First-principles data

PBE gives the (0001) surface of Cs2BaAu3Sn2 [R-3m] a work function of 4.43 eV.
Our DFT code and PySCF (periodic CASCI) predicts that Cr³⁺-doped Cs$_{2}$NaInCl$_{6}$ has a ²E level of 1.686 eV, a Stokes shift of ⁴T2 of 0.364 eV and an emission energy of 1.030 eV.